Hf3S4SeTe in Cm, sheet, 2 layers; r2SCAN+D3(BJ)-ATM; cleavage energy Ecl 0.25 J m-2
monoclinic Cu2HfSe3 in P2_1/m, atomically thin sheet, 2 ML; MACE-MPA-0+D3(BJ) (machine-learned potential); cleavage energy Ecl 0.62 J m-2
TaNbAgS4 in P3m1, sheet, 2 layers; r2SCAN+D3(BJ); cleavage energy Ecl 0.50 J m-2
monoclinic Ca2PbBr6 in C2/m, atomically thin sheet, 2 ML; r2SCAN+D3(BJ); cleavage energy Ecl 0.18 J m-2
trigonal Sn2PtSe6 in P-31m, atomically thin sheet, 4 ML; r2SCAN+rVV10; cleavage energy Ecl 0.29 J m-2
trigonal Li2H6PtO6 in P-3, atomically thin sheet, 2 ML; r2SCAN+D3(BJ) (remark: doubtful: the cell isn't fully relaxed); cleavage energy Ecl 0.89 J m-2
trigonal ZrSn2S6 in P-31m, atomically thin sheet, 3 ML; r2SCAN+D3(BJ); cleavage energy Ecl 0.30 J m-2
monoclinic Cu2TiTe3 in P2_1/m, atomically thin sheet, layer number N = 1; rVV10; cleavage energy Ecl 0.41 J m-2
PbGe2Br6 in C2/m, sheet, 1 layer; rVV10; cleavage energy Ecl 0.24 J m-2
trigonal GaAlSeS in P3m1, atomically thin sheet, 4 ML; DFT-LDA; cleavage energy Ecl 0.17 J m-2
trigonal GeBiTe3 in P-31m, atomically thin sheet, 3 ML; r2SCAN+D3(BJ); cleavage energy Ecl 0.29 J m-2
monoclinic bismuth diselenide in C2/m, atomically thin sheet, layer number N = 1; rVV10; cleavage energy Ecl 0.51 J m-2